Calculated properties

Formula & Case & Functional & Remark & Added thermal resistivity at 300 K [m K/kW] \\
\hline
beta-trisilicon tetranitride & arsenic-on-nitrogen substitution, 6h N site, charge -2, As relaxed off-centre, no free-carrier scattering, 1×10²⁰ cm⁻³, direction-averaged & HSE06 (partly with r2SCAN force constants) + T-matrix and Boltzmann transport & the same calculation in r2SCAN missed its lab check on dopants that give free carriers; the defect's scattering is probably a little low; may not be converged in the phonon mesh; this method makes the pure crystal's conductivity far too high & 11 \\